Si3N4/GaN structure with polar interfaces, N atom (bonded to 3 Si at 1.75 to 1.95 Å; 2.4 Å from the defect's centre; 3.6 Å into the amorphous Si3N4 from the interface at the N face (000-1) of GaN) at interstitial H (charge +1; 1.9 Å into the amorphous Si3N4 from the interface at the N face (000-1) of GaN) in a stack | HSE06 ΔSCF (remark: atoms' shifts narrowly missed their lab check; one small model of the interface; includes this model's interface dipole) | N 1s core-level shift (CLS) from the mean binding energy inside the GaN in the absence of the defect: 1.31 eV